compound & space group & theory & result \\
\hline
monoclinic CaTe3O8 & C2/c & r2SCAN & mean Bader charge (Ca) 1.66 e; mean Bader charge (Te) 2.78 e; mean Bader charge (O) -1.25 e \\
tetragonal Zr2MnRu5B2 (zirconium manganese ruthenium boride) & P4/mbm & r2SCAN & mean Bader charge (Zr) 1.70 e; mean Bader charge (Mn) 0.58 e; mean Bader charge (Ru) -0.64 e; mean Bader charge (B) -0.39 e \\
monoclinic (N2H5)2(C6O4Cl2) & P2_1/c & r²SCAN+rVV10 & mean Bader charge (C) 0.62 e; mean Bader charge (H) 0.49 e; mean Bader charge (O) -1.22 e; mean Bader charge (N) -0.80 e; mean Bader charge (Cl) -0.27 e \\
orthorhombic Y-Pt compound Y3Pt5 & Cmmm & r2SCAN & mean Bader charge (Y) 1.80 e; mean Bader charge (Pt) -1.08 e \\
hexagonal Y-Pd-Al compound YPd3Al2 & P6_3/mmc & r2SCAN & mean Bader charge (Y) 1.81 e; mean Bader charge (Pd) -1.69 e; mean Bader charge (Al) 1.63 e \\
hexagonal Ti-Ni-Ga compound Ti6NiGa2 & P-62m & r2SCAN & mean Bader charge (Ti) 0.94 e; mean Bader charge (Ni) -2.21 e; mean Bader charge (Ga) -1.71 e \\
quaternary Heusler CrFeCoGa & F-43m & r2SCAN & mean Bader charge (Cr) 0.64 e; mean Bader charge (Fe) -0.29 e; mean Bader charge (Co) -0.36 e; mean Bader charge (Ga) 0.02 e \\
tetragonal Ti4CoSb2 (titanium cobalt antimonide) & I4/mcm & r2SCAN & mean Bader charge (Ti) 1.13 e; mean Bader charge (Co) -1.77 e; mean Bader charge (Sb) -1.37 e \\